Simulation summary

[r2SCAN with HSE06's shift] amorphous Si₀.₇₄Mg₀.₁₈B₀.₀₈O₁.₄₀₇N₀.₂₄₈ (remark: a learned potential made the glass): calculated Tauc gap = 5.98 eV, refractive index at 633 nm = 1.606
[r2SCAN+rVV10] amorphous 61TiO₂-39ZrO₂ (mol%) (remark: a learned potential made the glass): density = 4.585 g/cm³, Young's modulus = 121 GPa, mean coordination of the cations = 6.00, mean bond length = 2.026 Å, formation energy = -3.44 eV/atom